DFT results

## amorphous Ga2O3, Ga atom (bonded to 5 O; 3.23 Å from the defect) at an O vacancy with one H 3.0 Å away (charge -1; as H on metal; the missing O was bonded to 3 Ga; the metals nearest to the vacant site are Ga at 1.0 Å, Ga at 1.8 Å, Ga at 2.5 Å, Ga at 3.0 Å and Ga at 3.2 Å)
HSE06 on r²SCAN geometries results
remark: such values missed their lab check; a learned potential made the glass; metals trap two of the electrons; includes a lasting rearrangement of the glass
quadrupole coupling C_Q of ⁷¹Ga: -13.1 MHz

## a-InGaZnO (In:Ga:Zn = 3:2:1), Ga atom (bonded to 4 O; 3.42 Å from the defect) at an O vacancy holding one H (charge +1; as H on metal; the missing O was bonded to 1 In, 2 Ga and 1 Zn; nearest metals Ga at 1.8 Å, In at 2.0 Å, Ga at 2.6 Å, Zn at 3.1 Å and Ga at 3.2 Å)
HSE06 on r²SCAN geometries results
remark: such values missed their lab check; a learned potential made the glass; the sign means little, as η is near 1
quadrupole coupling C_Q of ⁷¹Ga: -11.0 MHz

## non-crystalline InGaZnO4 formed by cooling at 3 kelvin per picosecond, Ga atom (bonded to 5 O; 3.73 Å from the defect) at interstitial H (charge +1; as a hydroxyl; nearest metals In at 2.6 Å, In at 2.6 Å, In at 2.6 Å, Zn at 2.7 Å and Zn at 3.0 Å)
r2SCAN results
remark: such values missed their lab check; a learned potential made the glass
quadrupole coupling C_Q of ⁷¹Ga: -6.2 MHz
field-gradient asymmetry η: 0.69

## amorphous In-Ga-Zn oxide (In:Ga:Zn = 3:1:1), Ga atom (bonded to 6 O; to 5 O without the defect; 2.40 Å from the defect) at interstitial H (charge +1; as a hydroxyl; nearest metals Ga at 2.4 Å, Zn at 2.4 Å, Zn at 2.7 Å, In at 3.0 Å and In at 3.2 Å)
HSE06 on r²SCAN geometries results
remark: such values missed their lab check; a learned potential made the glass
quadrupole coupling C_Q of ⁷¹Ga: -7.6 MHz

## amorphous In-Ga-Zn oxide (In:Ga:Zn = 1:1:2), Ga atom (bonded to 4 O; to 5 O without the defect; 2.43 Å from the defect) at an O vacancy holding two H (charge +2; as one H on metal and a hydroxyl; the missing O was bonded to 1 In, 1 Ga and 2 Zn; nearest metals Zn at 2.0 Å, Zn at 2.0 Å, In at 2.2 Å, Ga at 2.4 Å and Zn at 3.4 Å)
r2SCAN results
remark: such values missed their lab check; a learned potential made the glass
quadrupole coupling C_Q of ⁷¹Ga: -17.0 MHz
field-gradient asymmetry η: 0.13

## a-GaZnO (Ga:Zn = 1:1), Ga atom (bonded to 4 O at 1.84 to 1.89 Å), defect-free, quenched sample 6
r2SCAN results
remark: such values missed their lab check; a learned potential made the glass; the sign means little, as η is near 1
quadrupole coupling C_Q of ⁷¹Ga: 12.2 MHz
field-gradient asymmetry η: 0.99

## a-InGaO (In:Ga = 1:2), Ga atom (bonded to 4 O; 3.84 Å from the defect) at an O vacancy holding one H (charge -1; as H on metal; the missing O was bonded to 3 Ga; nearest metals Ga at 1.6 Å, In at 2.2 Å, Ga at 2.3 Å, Ga at 2.9 Å and Ga at 3.4 Å)
r2SCAN results
remark: such values missed their lab check; a learned potential made the glass; metals trap two of the electrons, and in HSE06 such forms are almost never as stable as charge +1
quadrupole coupling C_Q of ⁷¹Ga: 17.7 MHz
field-gradient asymmetry η: 0.65

## amorphous In-Ga oxide (In:Ga = 1:5), Ga atom (bonded to 5 O; 3.79 Å from the defect) at an O vacancy (charge +2; the missing O was bonded to 1 In and 2 Ga; nearest metals Ga at 1.9 Å, In at 2.2 Å, Ga at 2.3 Å, Ga at 3.2 Å and Ga at 3.3 Å)
r2SCAN results
remark: such values missed their lab check; a learned potential made the glass
quadrupole coupling C_Q of ⁷¹Ga: 15.4 MHz
field-gradient asymmetry η: 0.30

## amorphous In-Ga-Zn oxide (In:Ga:Zn = 1:4:1), Ga atom (bonded to 4 O at 1.82 to 1.92 Å), defect-free, quenched sample 7
r2SCAN results
remark: such values missed their lab check; a learned potential made the glass
quadrupole coupling C_Q of ⁷¹Ga: 15.7 MHz
field-gradient asymmetry η: 0.62

## a-GaZnO (Ga:Zn = 5:1), Ga atom (bonded to 4 O; 2.39 Å from the defect) at interstitial H (charge -1; as H on metal; nearest metals Ga at 1.5 Å, Ga at 2.4 Å, Ga at 2.6 Å, Ga at 3.0 Å and Ga at 3.1 Å)
r2SCAN results
remark: such values missed their lab check; a learned potential made the glass; usually not the lowest form at this charge
quadrupole coupling C_Q of ⁷¹Ga: -9.9 MHz
field-gradient asymmetry η: 0.72

## amorphous Ga-Zn oxide (Ga:Zn = 2:1), Ga atom (bonded to 4 O; 3.21 Å from the defect) at an O vacancy with one H 3.6 Å away (charge -1; as H on metal; the missing O was bonded to 2 Ga and 1 Zn; the metals nearest to the vacant site are Ga at 1.5 Å, Ga at 1.6 Å, Zn at 2.1 Å, Ga at 3.2 Å and Ga at 3.2 Å)
HSE06 on r²SCAN geometries results
remark: such values missed their lab check; a learned potential made the glass; metals trap two of the electrons; includes a lasting rearrangement of the glass; the sign means little, as η is near 1
quadrupole coupling C_Q of ⁷¹Ga: -15.8 MHz

## amorphous Ga-Zn oxide (Ga:Zn = 1:2), Ga atom (bonded to 4 O; 3.89 Å from the defect) at an O vacancy (charge 0; the missing O was bonded to 4 Zn; nearest metals Zn at 1.7 Å, Zn at 1.8 Å, Zn at 2.0 Å, Zn at 3.1 Å and Zn at 3.3 Å)
LAK on r²SCAN geometries results
remark: such values missed their lab check; a learned potential made the glass
quadrupole coupling C_Q of ⁷¹Ga: 19.9 MHz

## amorphous In-Ga-Zn oxide (In:Ga:Zn = 5:1:3), Ga atom (bonded to 6 O at 1.88 to 2.22 Å), defect-free, quenched sample 6
HSE06 on r²SCAN geometries results
remark: such values missed their lab check; a learned potential made the glass
quadrupole coupling C_Q of ⁷¹Ga: 21.1 MHz

## a-InGaZnO (In:Ga:Zn = 1:3:2), Ga atom (bonded to 4 O; to 5 O without the defect; 2.25 Å from the defect) at an O vacancy (charge 0; the missing O was bonded to 1 In, 2 Ga and 1 Zn; nearest metals In at 1.6 Å, Ga at 2.0 Å, Zn at 2.1 Å, Ga at 2.2 Å and Zn at 3.6 Å)
HSE06 on r²SCAN geometries results
remark: such values missed their lab check; a learned potential made the glass
quadrupole coupling C_Q of ⁷¹Ga: 23.4 MHz

## amorphous In-Ga oxide (In:Ga = 1:1), Ga atom (bonded to 4 O; 3.96 Å from the defect) at an O vacancy (charge 0; the missing O was bonded to 1 In and 2 Ga; nearest metals In at 1.5 Å, Ga at 1.8 Å, Ga at 2.5 Å, Ga at 3.0 Å and Ga at 3.6 Å)
HSE06 on r²SCAN geometries results
remark: such values missed their lab check; a learned potential made the glass
quadrupole coupling C_Q of ⁷¹Ga: -9.9 MHz

## a-InGaZnO (In:Ga:Zn = 2:3:1), Ga atom (bonded to 5 O; to 4 O without the defect; 3.64 Å from the defect) at an O vacancy holding one H (charge +1; as H on metal; the missing O was bonded to 2 In, 1 Ga and 1 Zn; nearest metals Ga at 2.1 Å, In at 2.2 Å, Zn at 2.3 Å, In at 2.9 Å and Ga at 3.5 Å)
LAK on r²SCAN geometries results
remark: such values missed their lab check; a learned potential made the glass; the sign means little, as η is near 1
quadrupole coupling C_Q of ⁷¹Ga: 10.5 MHz